According to r²SCAN+rVV10, cubic AlBa<sub>2</sub>PaS<sub>6</sub> (space group Fm-3m, no. 225) has a nearest neighbours (Al–S) of 2.38 Å, a nearest neighbours (Pa–S) of 2.59 Å and a nearest neighbours (Ba–S) of 3.52 Å. According to r²SCAN+rVV10, triclinic Cl<sub>6</sub>HgRb<sub>2</sub>Zn<sub>2</sub> (space group P-1, no. 2) has a mean Bader charge (Rb) of 0.87 e, a mean Bader charge (Hg) of 0.01 e, a mean Bader charge (Zn) of 1.16 e and a mean Bader charge (Cl) of -0.68 e. At the DFT-HSE06 level, trigonal CrF<sub>6</sub>KMg (space group P-31c, no. 163) shows a computed least direct gap of 6.01 eV. At the DFT-r2SCAN level, tetragonal NiRh<sub>2</sub>W (space group I4/mmm, no. 139) shows a reflectance (450 nm) of 64 %, a reflectance (550 nm) of 59 %, a reflectance (633 nm) of 59 % and a reflectance (650 nm) of 60 %. According to DFT-r2SCAN, orthorhombic F<sub>5</sub>HfRb (space group Cmce, no. 64) has a mean electron effective mass of 2.70 electron masses. According to DFT-r2SCAN, Hf6NiBi2 (space group P-62m) has a states at the Fermi level per eV per atom of its element (Hf 5d) of 0.70, a states at the Fermi level per eV per atom of its element (Ni 3d) of 0.42, a states at the Fermi level per eV per atom of its element (Bi 6s) of 0.005 and a states at the Fermi level per eV per atom of its element (Bi 6p) of 0.048. At the r²SCAN+rVV10 level, In3Te4 (space group P-43m) shows a states at Fermi level with spin-orbit coupling of 0.51 per eV per atom. According to r²SCAN+rVV10, triclinic C<sub>10</sub>H<sub>8</sub>I<sub>3</sub>InO<sub>2</sub> (space group P-1, no. 2) has a mean Bader charge (In) of 1.22 e, a mean Bader charge (H) of 0.10 e, a mean Bader charge (C) of 0.18 e, a mean Bader charge (O) of -1.17 e and a mean Bader charge (I) of -0.50 e. According to DFT-r2SCAN, Na3Cd2Cl7 (space group Cmc21) has an electron density of states mass of 0.49 m_e, an effective density of conduction states at 300 K of 8.7e+18 per cm³, a distance to the next conduction band of 0.90 eV, a hole mass of 6.5 m_e, a hole density of states mass of 11 m_e and an effective density of valence states at 300 K of 9.7e+20 per cm³. According to DFT-r2SCAN, TiTaMn2 (space group P4/mmm) has a nearest neighbours (Ti–Mn) of 2.60 Å and a nearest neighbours (Ta–Mn) of 2.61 Å. According to r²SCAN+rVV10, K2OsBr6 (space group C2/m) has an electrons per atom (filled shells, K 3p) of 6.0, a band centre from the valence band top (filled shells, K 3p) of -13.37 eV, an electrons per atom (filled shells, Os 5d) of 6.3, a band centre from the valence band top (filled shells, Os 5d) of -3.33 eV, an electrons per atom (filled shells, Br 4p) of 5.4 and a band centre from the valence band top (filled shells, Br 4p) of -2.86 eV. At the r²SCAN+rVV10 level, cubic Rb<sub>2</sub>LiCmBr<sub>6</sub> (space group Fm-3m, no. 225) shows a nearest neighbours (Li–Br) of 2.67 Å, a nearest neighbours (Cm–Br) of 2.82 Å and a nearest neighbours (Rb–Br) of 3.88 Å. According to r²SCAN+U shifted to the HSE06 gap, monoclinic Mg<sub>2</sub>Ni<sub>3</sub>O<sub>8</sub> (space group C2/m, no. 12) has a refractive index at long wavelengths of 2.63, an electronic permittivity of 6.92, a refractive index at 589 nm of 2.92, a birefringence at long wavelengths of 0.189, a birefringence at 589 nm of 0.261 and an onset of direct absorption at 1 per μm of 2.78 eV. At the DFT-r2SCAN level, the Mössbauer signal from 189Os nuclei in cubic Lu<sub>3</sub>Os<sub>4</sub>Si<sub>13</sub> (space group Pm-3n, no. 223) shows an isomer shift against a source of ¹⁸⁹Ir (Os) of -0.37 mm/s. According to r²SCAN+U, Cr2(PO4)3 (space group R-3c) has a density of 3.03 g/cm³. According to DFT-r2SCAN, tetragonal yttrium oxytelluride (space group I4/mmm, no. 139) has a gap slope with pressure of 11.8 meV/GPa, a computed gap slope with log volume of -0.99 eV, a computed least direct gap slope with log volume of -2.05 eV and a hydrostatic bulk modulus of 84.3 GPa.